First-principles data

bare Mo(110), reaction Hf(MeCp)2Me2 → HfC12H13* + H* + CH3* + CH3* (in which further bonds part too; Hf(MeCp)2Me2 = dimethylbis(methylcyclopentadienyl)hafnium), 1.12 nm² cell by rev-vdW-DF2//r²SCAN+rVV10 (remark: r2SCAN+rVV10 missed its lab check on barriers; a higher saddle may lie on the way; crowded by its periodic images; other bonds change too) => ΔE_TS (vs. separated reactants) -2.15 eV, largest barrier from a minimum on the path itself 0.24 eV
amorphous HfO2 with 6.7 OH per nm², reaction Hf(NMe2)4 → HfC8H24N4(H)* (in which the surface's O-H bond parts, with what it took from the surface in brackets; Hf(NMe2)4 = tetrakis(dimethylamido)hafnium) at a full inhibitor layer of butyl(dimethylamino)dimethylsilane (bound by SiMe2(nBu)(NMe2) + H* → SiC6H15* + C2H7N; 2.5 per nm²), 1.19 nm² cell by ωB97M-V//r²SCAN+rVV10 (remark: not checked against measurements; one patch of a glass that a learned potential made) => ΔE_TS (vs. separated reactants) 0.50 eV, activation energy from the adsorbed state 1.35 eV
amorphous MoO3 with 4.1 OH per nm² (a model of molybdenum's native oxide), carrying the product of O-H* + MoOF4 → O-MoOF3* + HF, reaction MoOF3* + H2 → MoHF3(OH)*, 1.46 nm² cell by HSE06-D3(BJ)//r²SCAN+rVV10 (remark: not checked against measurements; from a constrained structure, not a true saddle; one patch of a glass that a learned potential made; the precursor's own reaction is doubtful) => ΔE_TS (vs. separated reactants) 2.20 eV
a-SiO2 (4.1 OH/nm²), reaction O-[C3H9Si]* + Mo(MeCp)(CO)2(NO) → O-Mo(CO)2(NO)* + [C3H9Si]MeCp (Mo(MeCp)(CO)2(NO) = dicarbonyl(methylcyclopentadienyl)(nitrosyl)molybdenum) at a full inhibitor layer of (dimethylamino)trimethylsilane (bound by SiMe3(NMe2) + H* → SiC3H9* + C2H7N; 2.8 per nm²), 1.45 nm² supercell by r²SCAN+rVV10 (remark: not checked against measurements; from a constrained structure, not a true saddle; one patch of a glass that a learned potential made; the slab has a lower form) => ΔE_TS (vs. separated reactants) 3.59 eV, activation energy from the adsorbed state 4.16 eV